DFT results

compound, case, theory, remark, electric quadrupole coupling constant C_Q of the O-17 nucleus [MHz]
a-InGaZnO (In:Ga:Zn = 2:1:3), "O atom (bonded to 1 In, 1 Ga and 1 Zn; 3.30 Å from the defect) at an O vacancy holding one H (charge -1; as H on metal; the missing O was bonded to 2 In and 2 Zn; nearest metals Zn at 1.8 Å, Zn at 1.9 Å, In at 2.4 Å, In at 3.1 Å and Zn at 3.5 Å)", LAK on r²SCAN geometries, "such values missed their lab check; a learned potential made the glass; the structure isn't a minimum in HSE06; it may ionize in a larger cell; metals trap two of the electrons, and in HSE06 such forms are almost never as stable as charge +1", 2.78